DFT results

hexagonal Sc6RuTe2 in P-62m / r²SCAN / mean screening shift of Sc 2p3/2 -0.02 eV